First-principles data

When Ta₂NbWO₈ in C2/m (+2.4% biaxial strain in the (001) plane) is calculated with PET-OMat-S (machine-learned potential) (remark: doubtful: it relaxed to a cell whose proportions differ from the given one's by over 8%), the E_strain is 6.786 meV atom⁻¹ and the ⟨σ_∥⟩ (tension positive) is 3.596 GPa. We ran BLYP on LaTiO3 in I4/mcm and found that its density of states at the Fermi energy is 0.519 states/eV per atom.